{"formula": "triclinic Cu₂ZnB₂S₅", "sg": "P1", "xc": "r²SCAN", "electronic contribution to the dielectric constant from r2SCAN": 7.37}
{"formula": "rhombohedral Li₅ZnSnSb", "sg": "R3m", "xc": "r²SCAN", "electronic contribution to the dielectric constant from r2SCAN": 15.65}
{"formula": "monoclinic Te₆BrCl₂", "sg": "Cm", "xc": "r²SCAN", "electronic contribution to the dielectric constant from r2SCAN": 12.65}
{"formula": "NaLaS2", "sg": "R3m", "xc": "r²SCAN", "electronic contribution to the dielectric constant from r2SCAN": 4.75}
{"formula": "monoclinic HgSO₄", "sg": "C2/c", "xc": "r²SCAN", "electronic contribution to the dielectric constant from r2SCAN": 3.17}
{"formula": "rhombohedral WTeS", "sg": "R3m", "xc": "r²SCAN", "electronic contribution to the dielectric constant from r2SCAN": 13.24}
{"formula": "orthorhombic Ba₂SrCl₆", "sg": "Immm", "xc": "r²SCAN", "electronic contribution to the dielectric constant from r2SCAN": 2.80}
{"formula": "Te3S9", "sg": "R3", "xc": "r²SCAN", "electronic contribution to the dielectric constant from r2SCAN": 5.88}
{"formula": "hexagonal LaHSe", "sg": "P6₃/mmc", "xc": "r²SCAN", "electronic contribution to the dielectric constant from r2SCAN": 7.26}
{"formula": "cubic Pb₆SiO₈", "sg": "F4̄3m", "xc": "r²SCAN", "electronic contribution to the dielectric constant from r2SCAN": 4.70}
{"formula": "monoclinic Y(OH)₂F", "sg": "P2₁/m", "xc": "r²SCAN", "electronic contribution to the dielectric constant from r2SCAN": 2.89}
{"formula": "rhombohedral PbPtF₆", "sg": "R3̄", "xc": "r²SCAN", "electronic contribution to the dielectric constant from r2SCAN": 3.47}
{"formula": "tetragonal NaAlSiS₄", "sg": "I4̄", "xc": "r²SCAN", "electronic contribution to the dielectric constant from r2SCAN": 3.95}
{"formula": "Rb2NaInBr6", "sg": "Fm-3m", "xc": "r²SCAN", "electronic contribution to the dielectric constant from r2SCAN": 3.04}
{"formula": "calcium ferrite-type CaAl₂O₄", "xc": "r²SCAN", "electronic contribution to the dielectric constant from r2SCAN": 3.34}
{"formula": "tetragonal BeCO₃", "sg": "I4₁/acd", "xc": "r²SCAN", "electronic contribution to the dielectric constant from r2SCAN": 2.38}
{"formula": "trigonal CaZn₂P₂", "sg": "P3̄m1", "xc": "r²SCAN", "electronic contribution to the dielectric constant from r2SCAN": 9.66}
{"formula": "orthorhombic Cs₂KGaAs₂", "sg": "Ibam", "xc": "r²SCAN", "electronic contribution to the dielectric constant from r2SCAN": 6.48}
{"formula": "Li3AlP2", "sg": "Ibam", "xc": "r²SCAN", "electronic contribution to the dielectric constant from r2SCAN": 6.76}
{"formula": "tetragonal BaAl₂Te₄", "sg": "I422", "xc": "r²SCAN", "electronic contribution to the dielectric constant from r2SCAN": 6.25}
{"formula": "Cu3SbSe3", "sg": "R-3", "xc": "r²SCAN", "electronic contribution to the dielectric constant from r2SCAN": 16.05}
{"formula": "tetragonal K₂Cd(N₃)₄", "sg": "I4̄", "xc": "r²SCAN", "electronic contribution to the dielectric constant from r2SCAN": 2.49}
{"formula": "wurtz-stannite Li₂CdGeS₄", "xc": "r²SCAN", "electronic contribution to the dielectric constant from r2SCAN": 4.55}
{"formula": "monoclinic NaCaSiO₃(OH)", "sg": "P2₁", "xc": "r²SCAN", "electronic contribution to the dielectric constant from r2SCAN": 2.63}
{"formula": "monoclinic Tl₂BiF₅", "sg": "P2₁/m", "xc": "r²SCAN", "electronic contribution to the dielectric constant from r2SCAN": 3.40}
{"formula": "cubic SrHfF₆", "sg": "Fm3̄m", "xc": "r²SCAN", "electronic contribution to the dielectric constant from r2SCAN": 1.82}
{"formula": "rhombohedral LiNbO₃", "sg": "R3c", "xc": "r²SCAN", "electronic contribution to the dielectric constant from r2SCAN": 4.88, "observed": "electronic permittivity 4.5 (single crystal, at 1060 nm, square of refractive index at 1.06 um)"}
{"formula": "tetragonal HfZr₂O₆", "sg": "P4₂/nmc", "xc": "r²SCAN", "electronic contribution to the dielectric constant from r2SCAN": 4.96}
{"formula": "KDP (KH₂PO₄)", "sg": "I4̄2d", "xc": "r²SCAN", "electronic contribution to the dielectric constant from r2SCAN": 2.29, "observed": "electronic permittivity 2.16 (single crystal, at 500 nm, along c, square of index near 500 nm, not long-wavelength limit)"}
{"formula": "NaLiCO3", "sg": "P-62m", "xc": "r²SCAN", "electronic contribution to the dielectric constant from r2SCAN": 2.24}
{"formula": "rhombohedral Na₂MgSc₂S₅", "sg": "R3m", "xc": "r²SCAN", "electronic contribution to the dielectric constant from r2SCAN": 5.43}
{"formula": "monoclinic RbGaS₂", "sg": "C2/c", "xc": "r²SCAN", "electronic contribution to the dielectric constant from r2SCAN": 3.65}